TaI₃Br in Pm, monoclinic by r2SCAN+rVV10 -> calculated density 6.10 g cm⁻³, energy relative to the most stable decomposition products 14 meV per atom, E_coh 3.49 eV per atom
K₃CoAs₂ in Ibam, orthorhombic, no spin by r2SCAN meta-GGA -> E_form -0.26 eV per atom